1. AgMg2InTe4 (I-42m): G₀W₀@r2SCAN (with r2SCAN's spin-orbit coupling added) calculated G0W0+SOC direct band gap 2.20 eV, calculated minimum direct gap minus fundamental gap from G0W0 with spin-orbit coupling 0.00 eV
2. baddeleyite-type tantalum oxide nitride: G₀W₀@r2SCAN (with r2SCAN's spin-orbit coupling added) calculated G0W0+SOC direct band gap 3.24 eV, calculated minimum direct gap minus fundamental gap from G0W0 with spin-orbit coupling 0.18 eV
3. beta-Si3N4 (P63/m): G₀W₀@r2SCAN calculated G0W0+SOC direct band gap 7.00 eV, calculated minimum direct gap minus fundamental gap from G0W0 with spin-orbit coupling 0.24 eV
4. Tl2TeI6 (P21/c): G₀W₀@r2SCAN (with r2SCAN's spin-orbit coupling added) calculated G0W0+SOC direct band gap 2.29 eV, calculated minimum direct gap minus fundamental gap from G0W0 with spin-orbit coupling 0.07 eV
5. Mg2ZnO3 (Immm): G₀W₀@r2SCAN (with r2SCAN's spin-orbit coupling added) calculated G0W0+SOC direct band gap 6.36 eV
6. Zr3WN6 (Cmc21): G₀W₀@r2SCAN (with r2SCAN's spin-orbit coupling added) calculated G0W0+SOC direct band gap 2.87 eV, calculated minimum direct gap minus fundamental gap from G0W0 with spin-orbit coupling 0.32 eV
7. FeSi-type ruthenium monosilicide (P213): G₀W₀@r2SCAN (with r2SCAN's spin-orbit coupling added) calculated G0W0+SOC direct band gap 0.48 eV, calculated minimum direct gap minus fundamental gap from G0W0 with spin-orbit coupling 0.11 eV
8. Rb2TiTeO6 (Fm-3m): G₀W₀@r2SCAN (with r2SCAN's spin-orbit coupling added) calculated G0W0+SOC direct band gap 3.06 eV, calculated minimum direct gap minus fundamental gap from G0W0 with spin-orbit coupling 0.05 eV
9. ordered Mg0.25Cd0.75S (I-42m): G₀W₀@r2SCAN (with r2SCAN's spin-orbit coupling added) calculated G0W0+SOC direct band gap 3.06 eV, calculated minimum direct gap minus fundamental gap from G0W0 with spin-orbit coupling 0.00 eV
10. Ca2Hf7O16 (R-3): G₀W₀@r2SCAN (with r2SCAN's spin-orbit coupling added) calculated G0W0+SOC direct band gap 6.56 eV, calculated minimum direct gap minus fundamental gap from G0W0 with spin-orbit coupling 0.04 eV
11. calcium magnesium dioxide (P-4m2): G₀W₀@r2SCAN calculated G0W0+SOC direct band gap 5.84 eV, calculated minimum direct gap minus fundamental gap from G0W0 with spin-orbit coupling 0.55 eV
12. Mg2SeS (P-4m2): G₀W₀@r2SCAN (with r2SCAN's spin-orbit coupling added) calculated G0W0+SOC direct band gap 4.81 eV, calculated minimum direct gap minus fundamental gap from G0W0 with spin-orbit coupling 0.00 eV
13. HgAu2SiSe3S (Cm): G₀W₀@r2SCAN (with r2SCAN's spin-orbit coupling added) calculated G0W0+SOC direct band gap 1.32 eV, calculated minimum direct gap minus fundamental gap from G0W0 with spin-orbit coupling 0.00 eV
14. YTiSbO6 (P312): G₀W₀@r2SCAN (with r2SCAN's spin-orbit coupling added) calculated G0W0+SOC direct band gap 5.34 eV, calculated minimum direct gap minus fundamental gap from G0W0 with spin-orbit coupling 0.16 eV
15. Hf2ZrN4 (Cmcm): G₀W₀@r2SCAN (with r2SCAN's spin-orbit coupling added) calculated G0W0+SOC direct band gap 0.94 eV, calculated minimum direct gap minus fundamental gap from G0W0 with spin-orbit coupling 0.25 eV
16. rutile germanium oxide: G₀W₀@r2SCAN (with r2SCAN's spin-orbit coupling added) calculated G0W0+SOC direct band gap 4.40 eV, calculated minimum direct gap minus fundamental gap from G0W0 with spin-orbit coupling 0.00 eV